DFT results

- Mg4HgZnTe6 (P3m1): GGA-PBEsol elastic constant C13 26.67 GPa, elastic constant C33 65.57 GPa, elastic constant C44 10.28 GPa, Hill-averaged Poisson ratio 0.354, longitudinal wave speed cL in a polycrystal 3.398 km/s, speed of sound (shear waves, polycrystal) 1.616 km/s
- BaGeS2 (Pm): HSE06 computed min. direct gap 1.634 eV